Crystal	Space group	System	Theory	Remark	Result
ordered Ba$_{0.25}$Ca$_{0.75}$Si$_{2}$	R32	-	DFT-HSE06	-	computed band gap 0.00 eV
AuCuAl$_{2}$Se$_{4}$	I-4	under +1.12% shear between [100] and [001]	DFT-HSE06	without LO-TO splitting	highest zone-center phonon frequency 369 cm-1
ordered ZrAl$_{0.5}$In$_{0.5}$	I4/mmm	cell parameters taken from Zr$_{2}$ZnIn	r²SCAN+SOC	-	density of states within about 0.2 eV of the Fermi level 0.627 states/eV per atom; mean Fermi velocity 4.813 10⁵ m/s
WIr$_{3}$	Pm-3m	-	MACE-MPA-0 (machine-learned potential)	-	formation energy -0.29 eV/atom
YAuP	P-6m2	-	optPBE-vdW	-	density of states within about 0.2 eV of the Fermi level 0.546 states/eV per atom; mean Fermi velocity 4.557 10⁵ m/s; Drude plasma energy (mean over directions) 4.095 eV; Drude plasma energy (in the basal plane) 4.013 eV; Drude plasma energy (along c) 4.255 eV; resistivity times mean free path, ρλ (mean over directions) 14.46 10⁻¹⁶ Ω m²
Ti2Rh	I4/mmm	-3% uniaxial strain along [001]	PET-MAD-S 1.6 (machine-learned potential)	-	lowest optical phonon at the zone centre (negative if imaginary) 191.3 cm⁻¹
LuScCu$_{2}$O$_{4}$	P-3m1	-	DFT-PBEsol	doubtful: two programs disagree under PBEsol	hole mass (harmonic mean over directions) 1.802 m_e
SrHfP$_{2}$O$_{8}$	P-3m1	-	DFT-r2SCAN	without LO-TO splitting	highest zone-center phonon frequency 1218 cm-1
TiAg$_{2}$Al$_{3}$	Pm	cell parameters taken from TiCu$_{2}$Al$_{3}$	r²SCAN+SOC	-	density of states within about 0.2 eV of the Fermi level 0.322 states/eV per atom
GeSi8C	R3m	-	DFT-r2SCAN	-	volume 18.4 Å³/atom
HfZr2TiO8	P-42m	-	r²SCAN+D3(BJ)-ATM	doubtful: it includes the strain energy of another functional's geometry	formation energy -3.67 eV/atom
ordered LaNiAs$_{0.5}$P$_{0.5}$	P-6m2	-	DFT-r2SCAN	-	density of states within about 0.2 eV of the Fermi level 0.408 states/eV per atom; Drude plasma energy (mean over directions) 2.624 eV; Drude plasma energy (in the basal plane) 2.989 eV; Drude plasma energy (along c) 1.669 eV; resistivity times mean free path, ρλ (mean over directions) 29.43 10⁻¹⁶ Ω m²; resistivity times mean free path, ρλ (in the basal plane) 23.34 10⁻¹⁶ Ω m²
La$_{3}$CuAl$_{3}$Si$_{2}$	P-62m	-	DFT-HSE06	-	lowest optical phonon at the zone centre (negative if imaginary) 84.73 cm⁻¹
WV$_{2}$N	C2/m	-	DFT-PBEsol	without LO-TO splitting	highest zone-center phonon frequency 735 cm-1
ordered BaSn$_{0.5}$Ge$_{0.5}$	Amm2	(001) plane strained biaxially by +2.25%	vdW-DF3-opt2	-	computed band gap 0.00 eV
V$_{6}$IrCo	Pm-3	-	DFT-PBEsol	-	electron-phonon coupling constant λ 0.361; electrons' mean free path at 300 K 4.281 nm
Mo$_{2}$SnS$_{2}$Se$_{4}$	P3m1	-	PBEsol0	-	computed band gap 1.06 eV
Ag4Pt2GaSi	P-6m2	on the lattice of Mg4Pt2GaSi	DFT-r2SCAN	-	mean distance to the nearest neighbour 2.665 Å; mean distance from the Ag site to its 11 nearest neighbours 2.870 Å
LaAu$_{2}$ZnGa$_{2}$	P-3m1	-	DFT-PBEsol	-	bulk modulus 97 GPa
TaRhCoZn	I-4m2	at p = 20 GPa	DFT-HSE06	-	density of states within about 0.2 eV of the Fermi level 0.240 states/eV per atom; mean Fermi velocity 7.418 10⁵ m/s
SrAlGaGe$_{2}$	I-4m2	-	DFT-r2SCAN	doubtful: it relaxed to a cell whose proportions differ from the given one's by over 8%	resistivity times mean free path, ρλ (along c) 37.26 10⁻¹⁶ Ω m²
Mo$_{6}$As$_{5}$P	P-62m	-	MACE-MPA-0 (machine-learned potential)	-	lowest optical phonon at the zone centre (negative if imaginary) 110.2 cm⁻¹
Cu4Al3GaGe4	I4mm	-	PET-OMat-S (machine-learned potential)	-	elastic constant C11 74.96 GPa; elastic constant C12 78.89 GPa; elastic constant C13 68.15 GPa; elastic constant C33 148.4 GPa; elastic constant C44 6.74 GPa
ZnIn$_{3}$PSe$_{4}$	P1	-	DFT-r2SCAN	-	mean electron effective mass 0.14 m_e
ordered Sn$_{0.25}$Si$_{0.25}$Ge$_{0.5}$	R3m	(0001) plane strained biaxially by +3%	DFT-PBEsol	-	strain normal to the (0001) plane -1.262 %
Ge7Si3	R3m	-	DFT-HSE06	-	volume 22.0 Å³/atom
TiNbSi$_{3}$C$_{5}$	P3m1	-	DFT-HSE06	-	computed band gap 0.00 eV
AlBP$_{2}$	Pmn2$_{1}$	uniaxially strained by +0.8% along [001]	GW (G₀W₀@r²SCAN)	-	computed smallest direct gap 1.579 eV
BTaO$_{4}$	F-43m	-	LDA+U	doubtful	hole mass (harmonic mean over directions) 1.817 m_e
TiPSe	Immm	-	DFT-HSE06	-	volume 16.2 Å³/atom
TiMoS3Se	P3m1	-	PBEsol+DMFT	-	largest lasting moment of a d shell in the paramagnet 0.041 μB; largest instantaneous moment of a d shell 1.750 μB; mass enhancement of the quasiparticles 1.093
SrAg2Se2	I4/mmm	-	DFT-r2SCAN	-	computed band gap 0.86 eV